First-principles data

Co [Fm-3m], Ti-O pair (Ti on Co's site and interstitial O), 108-site supercell, 3.08 Å apart, sharing 3 host neighbours, O beside 6 Co, antiparallel moments
functional: r2SCAN
local magnetic moment on Ti: 0.78 μ_B
local magnetic moment on O: 0.17 μ_B